DFT results

transition-state theory on r2SCAN+rVV10 (no better than guessing on published processes) predicts that the initial uptake of tricarbonyl(1,3-cyclohexadiene)ruthenium after the inhibitor bis(dimethylamino)dimethylsilane (100 Pa; a layer with a one-molecule gap in each cell wherever it stays, which leaves SiOCH with none) on bare Cu(111) versus methylated amorphous SiO2 (a model of SiOCH), with 2.8 Si-CH3 and 1.4 OH per nm² (precursor at 10 Pa) (remark: this method missed its lab check on sticking probabilities; first steps on ideal surfaces, not a film's selectivity; one patch of a glass that a learned potential made; the limits are for a further step that takes 1 s or no time; the slab may have a lower form; this approach missed its lab check on selectivity) has a lower bound on the base-10 logarithm of the uptake rate on Cu(111) relative to SiOCH at 150 °C of 14.6, a lower bound on the base-10 logarithm of the uptake rate on Cu(111) relative to SiOCH at 250 °C of 12.8, a lower bound on the base-10 logarithm of the uptake rate on Cu(111) relative to SiOCH at 350 °C of 9.5, an upper estimate of log10 of the uptake rate on Cu(111) relative to SiOCH at 150 °C of 15.6, an upper estimate of log10 of the uptake rate on Cu(111) relative to SiOCH at 250 °C of 14.8 and an upper estimate of log10 of the uptake rate on Cu(111) relative to SiOCH at 350 °C of 13.5.